HSE predicts that CsNaRuCl6 (cesium sodium ruthenium chloride) in C2 has a computed bandgap of 1.89 eV.

HSE predicts that Sr3Ir2Sb4 (strontium iridium antimonide) in C2/m has a computed bandgap of 0.00 eV.

HSE predicts that Rb4VTe4 (rubidium vanadium telluride) in P42/nmc has a computed bandgap of 1.55 eV.

r2SCAN+rVV10 predicts that C6H12MnN8O2 in C2/c has a computed bandgap of 1.20 eV.

HSE predicts that argyrodite Cu7PSe6 in P213 has a computed bandgap of 0.94 eV.

r2SCAN+rVV10 predicts that Tl2MgGeSe4 in I-42m has a computed bandgap of 0.84 eV.

HSE predicts that C10H7NO2 in P-1 has a computed bandgap of 2.37 eV.

HSE gives BaGdO3 (barium gadolinium oxide) in R-3c a computed bandgap of 0.00 eV.